Computed values

At the PBEsol on HSE06 geometries level, a substitutional Sb impurity at the N site (Sb(N)) in gallium(III) nitride (GaN) (charge +1, spin 1/2, about C1 symmetry, nucleus: Ga with 4 N at 1.92 to 1.95 Å, 4.98 Å from the atom with the most spin) (remark: the isotropic part lacks core polarization) shows an isotropic hf interaction constant a of ⁶⁹Ga of 22.7 MHz and a ⁶⁹Ga anisotropic hyperfine parameter b (A∥ = a + 2b) of 3.81 MHz.